Calculated properties

With DFT-r2SCAN, we obtain for the (130) surface of Ba2La2O5 (Pbam) a specific surface energy of 0.72 J m-2. Calculations on the (1 0 0) surface plane of Ba2TaNb4O9 (P4/mmm, tetragonal) with DFT-r2SCAN yield a specific surface energy of 1.33 J m-2.